Formula	Case	Theory	Remark	Vacuum-level difference ΔE_vac between the two sides (absolute value) [eV]	IE shift vs. bare film (from bulk Ev, avg. of both faces) [eV]
freestanding ZrO₂ membrane with (010) faces and 6 cation layers, derived from the polar oIII polymorph (Pca2_1)	P ∥ c, 1 × (O → NH) per face, 27 Å² cell	r2SCAN+rVV10	not checked against measurements; sensitive to the arrangement of H	0.00	-0.84
a free-standing (112) film of 8 cation layers cut from tetragonal (P42/nmc) HfO2	indexed on a 3.6 × 3.6 × 5.2 Å cell, with 3 × (O replaced by NH) on each face per 36 Å² cell	HSE06 on r2SCAN+rVV10 geometries	not checked against measurements; sensitive to the arrangement of H	0.00	-0.79